Simulation summary

compound; symmetry; method; atomic volume [Å³ per atom]
Cd3HgZn2Te5Se; Cm; PBEsol; 31.0
ordered Zr0.25Hf0.75C; Cmmm; BLYP; 13.1